DFT results

Interstitial F in NbAl3 (I4/mmm) (under 1 bar of F2, if no compound forms) was studied in r2SCAN+rVV10 on rescaled r2SCAN geometries (remark: not checked against measurements; beyond the dilute limit, so only a formal value), where its log₁₀ solubility of F (F/host atomic ratio) at 100 °C equals 6.0, its log₁₀ solubility of F (F/host atomic ratio) at 400 °C equals 1.5 and its log₁₀ solubility of F (F/host atomic ratio) at 800 °C equals -0.5.
Within B2GP-PLYP-D3(BJ)//ωB97X-D3(BJ), the gas-phase dissociative electron attachment e⁻ + ZnCl(hfac) → Zn(hfac)⁻ + Cl (hfac: hexafluoroacetylacetonato) (remark: not checked against measurements) is found to have a thermodynamic threshold (T = 0 K) of 2.01 eV.
the sublimation of 2 PbBr2(s) to Pb2Br4(g) (chain structure, space group Pnma, 4 formula units per primitive cell) was studied in rev-vdW-DF2 (remark: this method missed its lab check on differences between like compounds), where its Δ_subE_ZPE equals -1.2 kJ mol⁻¹.
Within LC-ωPBE-D3(BJ)/SMD//B3LYP-D4, HF2⁻-induced Si–Si cleavage of SiH2(OH)-SiH2SiH3 in water (cluster model for Si) (3 additional explicit water molecules, 1 M etchant, associative mechanism) (remark: this method missed its lab check) is found to have a Δ‡G at 25 °C (greatest increase from the reactants or any preceding local minimum) of 77.1 kJ mol⁻¹ and a decadic logarithm of the Eyring–Polanyi rate per bond in s⁻¹ at 25 °C with etchant at 1 mol dm⁻³ of -0.7.
Pb substituting for Si (PbSi) in zinc-blende carborundum was studied in r2SCAN with HSE06 band edges, where its single stable charge state of the dopant equals 0.00 e.
A Ga atom (bonded to 4 O; 3.99 Å from the defect) at an O vacancy holding two H (charge +2; as one H on metal and a hydroxyl; the missing O was bonded to 1 Ga and 2 Zn; nearest metals Ga at 1.8 Å, Zn at 2.5 Å, Zn at 2.8 Å, In at 3.1 Å and Ga at 3.7 Å) in amorphous InGaZnO4 of low density (4.75 g/cm³) was studied in HSE06 on r2SCAN geometries (remark: such values missed their lab check; a learned potential made the glass), where its nuclear quadrupole coupling constant C_Q of ⁷¹Ga equals 13.0 MHz.
the gas-phase reaction PtCp2 + H2O → PtCp(OH) + CpH was studied in PBE0-D3(BJ) (remark: not checked against measurements), where its enthalpy of reaction at 298 K equals 115.1 kJ mol⁻¹ and its ΔS of reaction at T = 298 K and p = 1 bar equals 28 J/(mol K).
Within DFT (r2SCAN), O at an interstitial site in amorphous In-Ga-Zn oxide (In:Ga:Zn = 2:1:3 at. ratio) (at a site where it rests at charge 0 as a peroxide ion, with O bonded to In at 2.16 Å, In at 2.25 Å, In at 2.29 Å, and O bonded to Zn at 2.07 Å, Zn at 2.10 Å, Fermi level at the conduction band minimum, against ½O2) (remark: a learned potential made the glass; not checked against measurements, and a related check on crystals missed; a single hole may be bound too weakly; one site in one model; a lower form of another sort isn't counted) is found to have an energy of formation for charge state -1 of 0.51 eV.